crystal, symmetry, case, functional, remark, result
gas-phase dissociative electron attachment e⁻ + Si(CH2SiMe3)F3 → SiF3 + CH2SiMe3⁻, -, -, B2GP-PLYP-D3(BJ)//ωB97X-D3(BJ), not checked against measurements, 0 K thermochemical limit for the reaction 3.57 eV
Al, Fm-3m, "free-standing 1.51 nm diameter [100] nanowire, 45 atoms per repeat", r2SCAN, -, "fraction of bulk bonds broken in the ideal cut (bond cutoff 3.38 Å) 19 %; undercoordinated atom fraction (as cut, before relaxation) 53 %"